Formula, System, Method, Remark, Zinc-67 quadrupolar coupling C_Q [MHz]
amorphous InGaZnO4 of low density (5.53 g/cm³), "Zn atom (bonded to 4 O; 3.70 Å from the defect) at interstitial H (charge +1; as a hydroxyl; nearest metals Zn at 2.4 Å, Ga at 2.6 Å, Ga at 2.6 Å, In at 3.1 Å and Zn at 3.2 Å)", HSE06 on r2SCAN geometries, such values missed their lab check; a learned potential made the glass, -22.2